Computed values

[r2SCAN meta-GGA] O vacancy with 2 added H atoms near the amorphous Al2O3/amorphous InGaZn4O7 interface, 0.2 Å into the amorphous Al2O3 from interface 1 (remark: one site in one model; a nearby site is lower; a lower state of another sort isn't counted; a lower structure may be missing; its depth differs with its charge; not checked against measurements): binding energy (positive if bound) relative to 2 separate atoms of interstitial H 6.9 Å into the amorphous InGaZn4O7 (Fermi level at mid-gap of amorphous InGaZn4O7) = -2.08 eV, binding energy (positive if bound) relative to 2 separate atoms of interstitial H 6.9 Å into the amorphous InGaZn4O7 (Fermi level at the CBM of amorphous InGaZn4O7) = -0.76 eV